DFT results

We ran HSE06 on Ag₂Te₃ (Immm, no. 71) and found that its DOS near E_F (about ±0.2 eV) is 0.206 states/eV per atom.

When Na₂UO₃(010) (C2/m, no. 12) (10.2 Å film) is calculated with r²SCAN, the E_vac − E_CBM is 1.94 eV.

When ZrMnRh₂(110) (Fm-3m, no. 225) (4.4 Å film) is calculated with HSE06, the computed VBM–CBM gap is 0.00 eV.

We ran r²SCAN on an isolated sheet of HfTeSe₄ (C2/m, no. 12) (3 layers) and found that its computed minimum direct energy gap is 0.953 eV.

We ran PET-OMat-S (machine-learned potential) on FePt₂Au(110) (P4/mmm, no. 123) (3.9 Å film) and found that its specific surface energy is 1.71 J/m².

When PdCuIn4 (I422) is calculated with r2SCAN+SOC, the DOS near E_F (about ±0.4 eV) is 0.372 states/eV per atom.

We ran PBEsol on Pt₇Ag₄ (C2/m, no. 12) and found that its DOS near E_F (about ±0.4 eV) is 0.769 states/eV per atom.

When Ir substituting for Ru in half-Heusler VRuSb (F-43m) (1 in 8) is calculated with SCAN (remark: doubtful: the moment doesn't fit the electron count, so bands are partly filled on this k-mesh), the net spin magnetisation per cell is 0.778 μB and the maximum atom-resolved spin moment is 0.153 μB.